Task: estimate the HSE06 hybrid DFT result for tetragonal Hf4SnPbAs6 in I-42m, tetragonal.
Answer: formation energy from the elements -0.62 eV atom⁻¹

Q: What does HSE06 hybrid DFT give for monoclinic LaLuNSeF in C2/m, monoclinic?
A: The calculated band gap is 2.29 eV.

Q: What does r²SCAN-L give for cubic FeGaSn in F-43m, cubic (remark: not the ground state; doubtful)?
A: The formation energy from the elements is 0.22 eV atom⁻¹.

Q: What does DFT-LDA give for rhombohedral InAl3As2Sb2 in R3m, rhombohedral (+3% (0001) biaxial strain)?
A: The calculated band gap is 0.40 eV.

Q: What does r2SCAN meta-GGA give for tetragonal NbRh3Ge2 in P4/mmm, tetragonal?
A: The calculated band gap is 0.00 eV.

Task: estimate the DFT (PBEsol) result for monoclinic TaWRu4Pt2 in C2/m, monoclinic.
Answer: Debye temperature from elastic wave velocities 451.6 K

Q: What does DD-RSH-CAM give for orthorhombic Sc5InN6 in Pmmm, orthorhombic?
A: The calculated band gap is 1.70 eV.

Q: What does DFT (PBEsol) give for rhombohedral PdNiSi4 in R-3m, rhombohedral?
A: The mean atomic volume is 14.5 Å3/atom.